Calculated properties

Within DD-RSH-CAM, an interstitial Ag atom in Bi3SbTe6 [R-3m] (an ordered alloy) is found to have a distance from the Ag atom to its nearest neighbour, Te (charge +1) of 2.94 Å.
An interstitial Ag atom in tellurantimony (Sb2Te3) was studied in HSE06, where its distance from the Ag atom to its nearest neighbour, Te (charge +1) equals 2.94 Å.